Simulation summary

| formula | symmetry | case | functional | remark | M_tot per cell [μB] | largest local magnetic moment (spin contribution) [μB] |
|---|---|---|---|---|---|---|
| copper(I) tetracyanoborate (CuBC₄N₄) | P-43m, #215 | cobalt-on-copper substitution (Co_Cu), sublattice concentration 1/4 | DFT-PBEsol | - | 2 | 1.715 |
| zinc telluride (ZnTe) | - | cobalt-on-zinc substitution (Co_Zn), sublattice concentration 1/27 | BEEF-vdW | - | 3.001 | 2.136 |
| zircon-type ScVO4 | I41/amd | Ca substituting for V, 1 in 8 | DFT-PBEsol | - | 3 | 0.666 |
| YCuS₂ | P2₁2₁2₁, #19 | nitrogen-on-sulfur substitution (N_S) (site 1 of 2), sublattice concentration 1/16 | DFT-r2SCAN | doubtful: the moment doesn't fit the electron count, so bands are partly filled on this k-mesh | 0.720 | 0.127 |